[the study of adsorption in BEEF-vdW (on RPBE's structures)] D024 HfPt3 (P63/mmc), (0001) surface, slab: large: Bayesian error estimate σ for the adsorption energy of hydrogen (BEEF-vdW) = 0.12 eV, σ(E_ads) of CO from the BEEF-vdW ensemble = 0.28 eV, σ_BEEF-vdW(ΔE_ads(H) − ΔE_ads(CO)) = 0.18 eV
[r²SCAN] Sc3Ti4ReN8 (Cm): computed band gap Eg = 0.00 eV
[r²SCAN] Zn2SnSiN4 (Pmn21), (010) surface: specific surface energy = 1.21 J/m2
[r²SCAN] LiBaPd (P4/nmm): density ρ = 5.31 g/cm³, decomposition energy (negative if stable) = 5 meV per atom, cohesive energy Ec = 2.97 eV atom⁻¹, density of states at the Fermi level = 0.46 per eV per atom
[r²SCAN] CsBaAu3 (Cmcm): magnetization M = 0.00 μB per atom
[r²SCAN] Ni2ZnGe3 (P-4m2): volume = 14.9 Å3/atom
[r²SCAN] GdGa18B5N24 (P1) (remark: the magnetic order is undecided): largest atom-resolved magnetic moment = 6.81 Bohr magnetons, Js = 0.16 T, energy gain of the FM state over the most stable alternative spin configuration = 0.0 meV per magnetic atom
[r2SCAN+rVV10] (100) CoTe3 surface (P21/c): vacuum work function = 4.94 eV